First-principles data

Within r2SCAN+rVV10, bilayer Nb2PdTe6 is found to have a normal stiffness Kn of 55.0 GPa/nm, an interfacial shear stiffness of 22.0 GPa/nm and a z_min(upper-layer nuclei) − z_max(lower-layer nuclei) of 2.604 Å.
Within r2SCAN+rVV10, bilayer GeS (remark: this method failed a lab check: normal stiffness) is found to have a normal stiffness Kn of 81.6 GPa/nm.